As1 Ge1 Si3 (P-3m1, #164)
functional: r2SCAN+D4
net moment: 0.00 μB/atom

Ba3 O8 Tb2 (Cmce, #64)
functional: r2SCAN
remark: 4f moments left out
net moment: 0.00 μB/atom

C1 Nb2 Sn2 (P6_3/mmc, #194)
functional: r2SCAN
net moment: 0.00 μB/atom

RbMg6(BF4)F12 (P21/m)
functional: r2SCAN
net moment: 0.00 μB/atom

Al2 Cu1 Ti1 (P4/mmm, #123)
functional: r2SCAN
net moment: 0.00 μB/atom

Ge1 O6 Pa2 (C2/c, #15)
functional: r2SCAN
net moment: 0.00 μB/atom

N4 Si2 W1 (P6_3/mmc, #194)
functional: HSE06
net moment: 0.00 μB/atom

Hf1 S1 Se2 (P2_1/m, #11)
functional: r2SCAN
net moment: 0.00 μB/atom

Se4 Si2 Te3 Zr2 (P-1, #2)
functional: r2SCAN+rVV10
net moment: 0.00 μB/atom

Cs1 Ga1 In1 O4 Rb1 (I-4, #82)
functional: HSE06
net moment: 0.00 μB/atom

Ca8 Ge15 O40 Pt1 (Cm, #8)
functional: r2SCANh
net moment: 0.00 μB/atom

Bi1 Ca2 I1 (Fd-3m, #227)
functional: r2SCAN+rVV10
net moment: 0.00 μB/atom

Al1 Cu1 Mg2 Se4 (Pmn2_1, #31)
functional: r2SCAN+rVV10
net moment: 0.00 μB/atom

Hf5 In5 Ru8 (C2/m, #12)
functional: r2SCAN
net moment: 0.00 μB/atom

Bi3NbO5Cl4 (P21/m)
functional: r2SCAN+rVV10
net moment: 0.00 μB/atom

Hf1 O6 Ra2 Ti1 (Fm-3m, #225)
functional: r2SCAN
net moment: 0.00 μB/atom